{"formula": "RuCd2Na3O6", "sg": "C2/m, no. 12", "xc": "r2SCAN shifted to the HSE06 gap", "refractive index n for 589 nm light polarised normal to (001)": 2.17, "index of refraction at 589 nm along a principal axis tilted 17° from b": 2.50, "principal refractive index at 589 nm (17° from a)": 2.61}
{"formula": "La3RuAl3Ge2", "sg": "P-62m", "xc": "r2SCAN", "principal component of the electric field gradient at the lanthanum site [×10²¹ V/m²]": 4.55, "ηQ(La)": 0.72, "abs(CQ) for La [MHz]": 22.6, "highest pure quadrupole resonance frequency of lanthanum [MHz]": 4.59, "principal component of the electric field gradient at the ruthenium site [×10²¹ V/m²]": -4.29, "ηQ(Ru)": 0.00}
{"formula": "PtFeY2C", "sg": "P4/mmm, no. 123", "xc": "r2SCAN", "principal component of the electric field gradient at the yttrium site [×10²¹ V/m²]": -16.0, "ηQ(Y)": 0.04, "principal component of the electric field gradient at the iron site [×10²¹ V/m²]": -13.0, "ηQ(Fe)": 0.00, "principal component of the electric field gradient at the carbon site [×10²¹ V/m²]": -2.37, "ηQ(C)": 0.00}
{"formula": "ZnCaRbBr5", "sg": "C2/c, no. 15", "xc": "r2SCAN+rVV10", "effective mass of holes in the [101] direction [m_e]": 1.6, "effective hole mass parallel to b [m_e]": 4.2, "hole effective mass at 6° from [10−1] [m_e]": 4.7}
{"formula": "PtSr2I", "sg": "P21/m, no. 11", "xc": "r2SCAN+rVV10", "formation enthalpy [eV per atom]": -1.2}
{"formula": "TcRb2Cl6", "sg": "Fm-3m, no. 225", "xc": "r2SCAN+rVV10", "effective mass of electrons [m_e]": 2.30}
{"formula": "TiThSi3", "sg": "P63/mmc, no. 194", "xc": "r2SCAN", "⟨V_Bader⟩(Th) [Å^3]": 21.5, "⟨V_Bader⟩(Ti) [Å^3]": 10.8, "⟨V_Bader⟩(Si) [Å^3]": 20.2}
{"formula": "Nb3ICl7", "sg": "P3m1, no. 156", "xc": "r2SCAN+rVV10", "⟨V_Bader⟩(Nb) [Å^3]": 13.6, "⟨V_Bader⟩(I) [Å^3]": 35.2, "⟨V_Bader⟩(Cl) [Å^3]": 27.3}